GeO2 [C2/m], (001) surface, 19.6 Å film / DFT-r2SCAN (remark: doubtful: the cell isn't fully relaxed) / conduction band minimum below the vacuum level: 5.47 eV
(010) orthorhombic Sc2Pt4AlGe surface [Amm2], 3.5 Å film / DFT-r2SCAN (remark: doubtful) / mean density of states in a window of roughly ±0.2 eV centred on EF: 0.472 states/eV per atom
monoclinic Nb4Ru5Co [C2/m] / PET-OMat-S (machine-learned potential) / Hill shear modulus: 87.90 GPa / Young's modulus E in the Hill approximation: 234.4 GPa / ν_VRH: 0.333 / polycrystalline longitudinal elastic wave velocity vl: 5.896 km/s / isotropic aggregate VS: 2.949 km/s / ΘD (elastic): 396.1 K
CdHgZn3Te5 [P1], neutral Zn vacancy (site 1 of 3), 30-atom cell, from the pure elements / DFT (LDA) (remark: doubtful: it includes the strain energy of another functional's geometry) / E_form: 2.15 eV
Y2Sb [P4/nmm], (100) surface, 6.6 Å film / DFT-r2SCAN / theoretical bandgap energy: 0.00 eV
tetragonal TaTiMn4Al2 [P4/mmm] / DFT-PBEsol / ρ: 8.122 g/cm^3 / mean NN distance: 2.551 angstrom / average nearest-neighbor distance around Ti (CN = 8): 2.547 angstrom / average nearest-neighbor distance around Ta (CN = 8): 2.563 angstrom
tetragonal Pb4SnTe5 [I4/mmm] / MACE-MPA-0 (machine-learned potential) / bulk elastic modulus: 38 GPa
BaAg2Al [P63/mmc], (10-10) surface, 4.0 Å film / DFT-HSE06 (remark: doubtful: it includes the strain energy of another functional's geometry) / surface energy per unit area: 0.82 J/m²
TiAu, thin (100)-oriented layer, about 14 Å thick, with Cu for the outermost Au / vdW-DF / work function φ: 3.61 eV
B8 aluminum arsenide, bromine substituting for arsenic, on 1 of 24 sublattice sites / DFT-r2SCAN / mean density of states in a window of roughly ±0.4 eV centred on EF: 0.120 states/eV per atom
rhombohedral Mo6Ni7 [R-3m] / DFT-r2SCAN / cell volume per atom: 12.6 A^3/atom
(100) tetragonal MgLaPdSi2 surface [I-4m2], 10.4 Å film / DFT (LDA) (remark: doubtful: it includes the strain energy of another functional's geometry) / surface energy per unit area: 1.57 J/m²